Computed values

compound, space group, system, method, remark, result
bare amorphous InGaZnO4, -, "surface Zn atom (bonded to 3 O, and to F of the adsorbate; 1.6 Å below the adsorbate-free surface's top heavy atom; one of 2 alike) beside reacted ClF3 (split into ClF2 (on In and O) and F (on Zn)), coverage 0.86 per nm²", r²SCAN on r²SCAN+rVV10 geometries, "one small patch, and a learned potential made the glass; other products may be lower", ground-state q_Bader(Zn) 1.34 e; q_Bader(Zn) with the core hole (hole charge included) 1.94 e; max–min spread in initial-state Zn 2p3/2 chemical shifts among like atoms 0.06 eV
diamond cubic Si, Fd-3m, "interstitial As, charge 0, spin 1/2, about Cs symmetry, nucleus: Si with 4 Si at 2.31 to 2.38 Å, 2.83 Å from the atom with the most spin, mean of 2 alike", PBEsol on HSE06 geometries, the isotropic part lacks core polarization, isotropic hyperfine interaction with the ²⁹Si nucleus -19.5 MHz; A_dip(²⁹Si) (A∥ = A_iso + 2A_dip) -1.50 MHz
P at the (11-22)[1-100] symmetric tilt grain boundary in hcp Ru, -, "substituted for Ru, areal solute concentration 4.23 atoms/nm²", LAK + Landauer transport, the same calculation in r2SCAN missed its lab check on pure metals' clean boundaries; may not be converged, ΔRA relative to the clean boundary 0.342 fΩ m²; RA product 0.735 fΩ m²; mean electron reflectivity 55.3 %; Landauer G/A 0.7523 ×10¹⁵ S/m²
non-crystalline Al2O3 with 7.2 surface OH groups per square nanometer, -, "reaction C6H6N* + H* → aniline at a full inhibitor layer of aniline (bound by aniline + OH* → C6H6N* + H2O; 4.5 per nm²), surface cell area 1.11 nm²", transition-state theory on ωB97M-V//r²SCAN+rVV10, r2SCAN+rVV10 missed its lab check on layers' densities and losses; one patch of a glass that a learned potential made; the loss may only thin the layer; the slab has a lower form, "lg(r_net / s⁻¹) per site, competing pathways excluded, T = 150 °C -1.8; lg(r_net / s⁻¹) per site, competing pathways excluded, T = 250 °C 2.1; lg(r_net / s⁻¹) per site, competing pathways excluded, T = 350 °C 4.8; lg(r_net / s⁻¹) per site, competing pathways excluded, T = 450 °C 6.7"